Simulation summary

According to r2SCAN+rVV10 with HSE06 band edges, Fm-3m TiN(100) on Fm-3m ZrO2(110), fit 2 (remark: this method failed a lab check: a barrier's change between two metals on one substrate) has an electron barrier of 0.812 eV and a hole barrier of 4.18 eV. In experiments on TiN on ZrO2, the Schottky barrier for electrons is 2 eV (film, in ZrO2/SrO/ZrO2 capacitor stack, approximate, internal photoemission).